When F-atom loss on electron ionization of gaseous NiFCl (products: NiCl⁺ + F + 2 e⁻) is calculated with B2GP-PLYP-D3(BJ)//ωB97X-D3(BJ) (remark: not checked against measurements), the thermochemical onset at 0 K is 13.93 eV. We ran HSE06 hybrid DFT on oxygen interstitial in a-Ga₂O₃ (at a site where it relaxes in charge state 0 to a peroxide ion, with O–Ga bonds of 1.95 and 2.10 Å on one O and 1.93 and 2.01 Å on the other) (remark: a learned potential made the glass; not checked against measurements, and a related check on crystals missed; one site in one model) and found that its trap level E_t − E_v (0/2−) is 2.02 eV. We ran r2SCAN+rVV10 on a Cl atom (in Cl4Ta; bonded to Ta; accepting an H bond from O; one of 2 alike) of reacted TaCl5 (split into Cl4Ta (on In and O) and Cl (on Ga)) on a-InGaZnO₄ functionalized with OH at 6.9 groups/nm² (coverage = 0.86/nm2) (remark: one small patch, and a learned potential made the glass; the surface is metastable, as it has a lower form; other products may be lower) and found that its Cl-Ta bond distance is 2.36 Å, its H···A distance as acceptor A in O–H···A is 2.39 Å and its perpendicular height above the outermost heavy atom of the adsorbate-free substrate is 1.7 Å. When tetrakis(dimethylamido)zirconium adsorbed on clean TiN(100) surface (cell footprint 1.16 nm²) is calculated with rev-vdW-DF2//r2SCAN+rVV10 (remark: not checked against measurements), the non-dissociative adsorption energy (negative if bound) is -2.66 eV. When SiF3 adsorbed on Ru(0001) is calculated with rev-vdW-DF2 (remark: this method missed its lab check), the formation energy relative to HF(g), SiH₄(g) and H₂(g) is -4.95 eV. When the dissociation of Al(N(CH₃)₂)3F* into Al(N(CH₃)₂)2F* and N(CH₃)₂* on Al-terminated Al₃Ti(110) is calculated with rev-vdW-DF2 (remark: this method puts whole depositions too far uphill), the energy change of the surface reaction, each species adsorbed on its own is -0.89 eV. When the band of the N-C stretch of CH3 bonded to N (mixed with the C-C stretch of CH3 bonded to C; 2 modes per cell) at the reacting site after the step O-H* + O-Hf(NEtMe)3* → (O)2Hf(NEtMe)2* + HNEtMe (earlier: Hf(NEtMe)4 binds at O-H and loses NEtMe as HNEtMe) on SiO₂ (amorphous, surface OH: 4.1 nm⁻²) (cell covering 1.5 square nanometres) is calculated with rev-vdW-DF2 (remark: such values missed their lab check in r2SCAN+rVV10; one small patch, and a learned potential made the glass; the product may have lower forms), the intensity-weighted mean harmonic frequency is 967 cm⁻¹. When the Clᵢ defect in W (Im3̄m) (energetically preferred site, Cl with 4 neighboring W) is calculated with r2SCAN meta-GGA, the Bader charge on Cl is -1.05 e and the chlorine atomic volume V from Bader partitioning is 12.3 Å3. We ran ωB97M-V//r2SCAN+rVV10 on the reaction Cu* + I* + TMEDA(g) → Cu vacancy + CuI(TMEDA)(g) (TMEDA = tetramethylethylenediamine) at a top Cu atom (originally bonded to 3 I) on CuI(110) (simulation cell with a 1.52 nm² cross-section parallel to the surface) (remark: not checked against measurements; includes a rearrangement of the surface; the vacancy's form may be peculiar to r2SCAN+rVV10) and found that its net reaction energy per atom removed is 1.89 eV. We ran r2SCAN molecular dynamics on one impact of a neutral 35 eV Ar atom on Si(100)-(2×1) with Br-saturated dimers (1 Br on each dimer Si) (incident along the normal, aimed at a point 0.1 Å from the highest Si atom, on a line that passes 0.77 Å from Br 2.1 Å above the top and 0.10 Å from Si at the top, slab at 0 K) (remark: not checked against measurements; a longer run might end differently; one trajectory, not a mean) and found that its number of the slab's bonds left broken (between the atoms that remain, after relaxing) is 3 and its number of new bonds in the slab (between the atoms that remain, after relaxing) is 3. We ran ωB97M-V//r2SCAN+rVV10 on the etch reaction ScF3(s) + 2 HNMe2(g) → ScF(NMe2)2(g) + 2 HF(g) of bulk ScF3 (Pm-3m) (remark: only r2SCAN+rVV10 has a lab check's verdict) and found that its net reaction energy per atom removed is 6.43 eV. When the gas-phase dissociative electron attachment e⁻ + SiMe2F(NHSiMe3) → SiMeF(NHSiMe3)⁻ + CH3 is calculated with B2GP-PLYP-D3(BJ)//ωB97X-D3(BJ) (remark: not checked against measurements), the thermochemical onset at 0 K is 2.73 eV.